First-principles data

Cl3IrTe6 (R-3c, No. 167) was studied in r2SCAN+rVV10, where its mean atomic volume equals 29.1 Å3/atom.